Simulation summary

When Na4GaAlTa2O10 (Cc) is calculated with DFT-r2SCAN, the formation energy per atom is -2.64 eV/atom.
In the lab, SnS (Pnma) shows a formation enthalpy of -100 kJ/mol (298 K). When SnS (C2) is calculated with r2SCAN+rVV10, the formation energy per atom is -0.51 eV/atom.
We ran r2SCAN+rVV10 on La₄Tl₈K₄SeS₁₁ (Pm) and found that its formation energy per atom is -1.41 eV/atom.
We ran DFT-HSE06 on PtSiS (Pbca) and found that its formation energy per atom is -0.82 eV/atom.
When Be₈BAsSe₂S₆ (P3m1) is calculated with DFT-r2SCAN, the formation energy per atom is -0.99 eV/atom.
We ran DFT-r2SCAN on Cs₃Ca₂Mo₂O₁₂As (C2/c) and found that its formation energy per atom is -2.38 eV/atom.
When YSbO3 (Pnma) is calculated with r2SCAN+rVV10, the formation energy per atom is -2.62 eV/atom.
We ran DFT-r2SCAN on AlBe₁₆Pd₄Li₃ (I4̄2m) and found that its formation energy per atom is -0.34 eV/atom.